DFT results

Task: estimate the r2SCAN+rVV10 result for the Pd (110)/hexagonal GaN (11-20) interface, coincidence cell 2.
Answer: minimum interfacial distance 2.05 Å and interface dipole -0.0413 eV

Task: estimate the r2SCAN+rVV10 result for the Nb3Te4 (10-10)/rhombohedral LaAlO3 (10-14) interface.
Answer: minimum interfacial distance 1.92 Å and interface dipole 0.478 eV

Q: What does r2SCAN+rVV10 give for the Cu (100)/BaSnO3 (100) interface?
A: The minimum interfacial distance is 2.08 Å and the interface dipole is 0.654 eV.

Q: What does r2SCAN+rVV10 give for the TbHg (100)/Ba2ZrS4 (001) interface?
A: The minimum interfacial distance is 2.62 Å and the interface dipole is 0.969 eV.